DFT results

Compound; Symmetry; Functional; Aggregate shear-wave velocity VS [km/s]; ΘD (elastic) [K]
La2Pt8NiPd; P-6m2; PET-OMat-S (machine-learned potential); 2.195; 276.3
Hg3Mg6SeS5Te3; P31m, No. 157; PET-OMat-S (machine-learned potential); 1.850; 204.0
TaNbO5; Cm, No. 8; DFT-PBEsol; 2.231; 285.9
In4AlP4Sb; Imm2, No. 44; DFT-PBEsol; 2.533; 284.6
La2Sc4As2S; Cm; SevenNet-l3i5 (machine-learned potential); 2.215; 255.7
Rh2CoAl3; P4/mmm; DFT-r2SCAN; 4.000; 567.9
Ba3TaTi2O9; P-3m1, No. 164; SevenNet-0 (machine-learned potential); 3.414; 474.3
Ir2Pt2Ni; C2/m, No. 12; SevenNet-l3i5 (machine-learned potential); 2.079; 285.7